Calculated properties

Calculations on a single Ru adatom on Cu(111) with Mg in a quarter of its top layer with RPBE (remark: the same calculation in r2SCAN+rVV10 missed its lab check on metal adatoms; functionals disagree on its spin; the added element's arrangement is assumed) yield an adsorption energy relative to the free atom (negative = bound) of -3.581 eV.